Computed values

1. monoclinic Ga2InAs2Sb in Cm, #8, (010) facet, 4.2 Å film: DFT-HSE06 calculated E_g 2.00 eV
2. Fe2Ga3 in P-3m1, (0001) surface, 9.8 Å film: DFT-HSE06 calculated E_g 0.00 eV